Computed values

| compound | symmetry | system | functional | remark | r_min(Re–N), charge state q = 0 [Å] | Re off-site displacement, q = 0 [Å] | r_min(Re–N), charge state q = -2 [Å] | Re off-site displacement, q = -2 [Å] | r_min(Re–N), charge state q = -3 [Å] | Re off-site displacement, q = -3 [Å] |
|---|---|---|---|---|---|---|---|---|---|---|
| Al7BN8 | No. 8 | rhenium incorporated on the aluminum sublattice (Re_Al), an ordered alloy, on the 4b site with 4 N neighbours at a mean 1.90 Å | DFT (r2SCAN) | this charge state isn't settled | 1.95 | 0.33 | 2.06 | 0.46 | 2.15 | 0.59 |